| Formula | Space group | Theory | Volume [Å3/atom] |
|---|---|---|---|
| MoWSSe3 | P3m1 | GFN1-xTB (tight binding) | 18.7 |
| BiSbTe3 | R3m | r2SCAN+D4 | 34.1 |
| HfTiS4 | Pc | PBEsol | 17.9 |
| Ag5Cl3I2 | Immm | PET-OMat-S (machine-learned potential) | 24.9 |
| ZnMgSe2 | R-3m | r2SCAN | 19.7 |
| Al2VGe | P4/mmm | SevenNet-l3i5 (machine-learned potential) | 15.0 |
| Zr2TiHfSe8 | C222 | MACE-MPA-0 (machine-learned potential) | 26.7 |
| CaCsI2Br | Pmmm | LDA | 37.3 |